When the (110) facet of SnTe₃ (space group #123) (12.6 Å slab) is calculated with r2SCAN+rVV10 (remark: doubtful), the DOS within ~0.2 eV of EF is 0.412 states/eV per atom.

We ran HSE06 on the (001) facet of TaVSi (space group #62) (15.7 Å slab) and found that its DOS within ~0.2 eV of EF is 0.426 states/eV per atom.

When the (11-20) facet of Ta₄C₂SbAs (space group #187) (6.6 Å slab) is calculated with HSE06, the DOS within ~0.2 eV of EF is 0.394 states/eV per atom.

We ran r2SCAN+SOC on the (11-20) facet of IrB (space group #187) (13.6 Å slab) and found that its DOS within ~0.2 eV of EF is 0.416 states/eV per atom.

When the (010) surface of Ti3Sn (space group Cmcm) (15.6 Å film) is calculated with HSE06, the DOS within ~0.2 eV of EF is 0.691 states/eV per atom.

We ran r2SCAN+SOC on Mg₃LaY₂Ir₃ (space group #38) and found that its DOS within ~0.2 eV of EF is 0.487 states/eV per atom.

We ran PBEsol on the (11-20) surface of SrPdP (space group P-6m2) (6.1 Å film) and found that its DOS within ~0.2 eV of EF is 1.023 states/eV per atom.

We ran BLYP on the (110) facet of ScPtPdIn (space group #216) (9.2 Å slab) (remark: doubtful) and found that its DOS within ~0.2 eV of EF is 0.515 states/eV per atom.